DFT results

CsAgTe (Pmma, #51) by G0W0@r²SCAN (with r²SCAN's spin-orbit coupling added) → calculated minimum direct band gap (G0W0+SOC) 2.80 eV, calculated minimum direct gap minus fundamental gap from G0W0 with spin-orbit coupling 0.00 eV